Computed values

Task: estimate the DFT-PBEsol result for Co₂MoNb in No. 65.
Answer: E_form -0.03 eV/atom

Task: estimate the DFT (LDA) result for SrMg5P4 in P-3m1.
Answer: electron effective mass m* 0.47 m₀

Task: estimate the DFT (r2SCAN) result for CdAgSeF in No. 129.
Answer: theoretical density 7.476 g/cm^3, mean nearest-neighbor separation 2.570 angstrom, lattice parameter a 3.902 angstrom, unit cell dimension c 9.286 angstrom and mean bond length between the Cd site and its 4 nearest neighbours 2.361 angstrom

Q: What does hybrid DFT (HSE06) give for Mg2Zn3HgO6 in C2?
A: The mean interatomic distance between magnesium and its 6 nearest neighbouring atoms is 2.145 angstrom and the mean interatomic distance between zinc and its 6 nearest neighbouring atoms is 2.171 angstrom.

Q: What does DFT-PBEsol give for La2Ni4ZnGe3 in P-4m2?
A: The V/N is 16.6 Å³ per atom.

Task: estimate the DFT-PBEsol result for L12 ZrIr3 in Pm-3m.
Answer: electronic density of states near the Fermi level (within about 0.2 eV) 0.687 states/eV per atom and mean magnitude of the group velocity on the Fermi surface 5.195 10⁵ m/s

Task: estimate the hybrid DFT (HSE06) result for Bi₃RuCo₅Mn₃ in No. 44.
Answer: V/N 15.8 Å³ per atom

Q: What does DFT (r2SCAN) give for Cu3Ag3Al2 in P-62m (on the lattice of Au3Ag3Al2)?
A: The electronic density of states near the Fermi level (within about 0.2 eV) is 0.247 states/eV per atom.

Task: estimate the DFT-PBEsol result for Sc6CuAuIn4 in I4/mmm (-3% biaxial strain in the (001) plane).
Answer: softest optical mode frequency at q = 0 (negative if unstable) 43.39 cm⁻¹

Task: estimate the AM05 result for B2 PdAl in Pm-3m (+1.12% shear strain between [110] and [001]).
Answer: computed bandgap 0.00 eV

Task: estimate the r2SCAN+rVV10 result for CdNbI₄ in No. 12.
Answer: E_form -0.69 eV/atom

Task: estimate the optB88-vdW result for Hf2VSe4Te2 in P3m1 (on the lattice of Hf2SnSe4Te2).
Answer: electronic density of states near the Fermi level (within about 0.2 eV) 0.435 states/eV per atom, spin polarization near EF 71.68 % and largest local magnetic moment (spin contribution) 1.502 Bohr magnetons

Q: What does DFT-PBEsol give for CaK₂IBr₃ in No. 8 (+3% uniaxial strain along [010])?
A: The strain energy is 2.615 meV/atom and the applied uniaxial stress (σ > 0 for tension) is 0.817 GPa.

Task: estimate the PET-OMat-S+D3(BJ) (machine-learned potential) result for C₂H₆Zn in No. 14 (at 1.5 GPa).
Answer: V/N 8.6 Å³ per atom

Task: estimate the HISS result for Sc₂CAs in No. 194.
Answer: computed bandgap 0.00 eV

Q: What does v2-sregTM give for Al₂Mn in No. 123?
A: The net spin moment is 0.51 μ_B/atom.

Q: What does DFT-PBEsol give for chalcopyrite BeSiN2 in I-42d (at 2.5 GPa) (remark: without LO-TO splitting)?
A: The maximum zone-center phonon frequency (no LO-TO splitting) is 890 cm⁻¹.

Q: What does CAM-B3LYP give for In₂Al₂PBi₃ in No. 156?
A: The V/N is 31.5 Å³ per atom.

Q: What does hybrid DFT (HSE06) give for Ta4AlW5 in P4/mmm (+1% biaxial strain in the (001) plane) (remark: without LO-TO splitting)?
A: The maximum zone-center phonon frequency (no LO-TO splitting) is 347 cm⁻¹.

Q: What does r2SCANh give for lithium niobite (NbLiO₂) (-3% uniaxial strain along [11-20], other dimensions held)?
A: The computed direct gap Eg,dir is 2.264 eV.

Q: What does MACE-MPA-0 (machine-learned potential) give for Ta4AlGa3B4 in Cm?
A: The polycrystalline transverse sound velocity is 2.988 km s⁻¹ and the ΘD (elastic) is 426.0 K.

Q: What does OFR2 give for Ru₃Ti₂Ta in No. 123?
A: The electronic density of states near the Fermi level (within about 0.2 eV) is 0.604 states/eV per atom.

Task: estimate the PBEsol+D3(BJ) result for CaAl2S4 in R-3m.
Answer: V/N 21.0 Å³ per atom

Task: estimate the rev-vdW-DF2 result for AuPS₂ in No. 6 (remark: without LO-TO splitting).
Answer: maximum zone-center phonon frequency (no LO-TO splitting) 562 cm⁻¹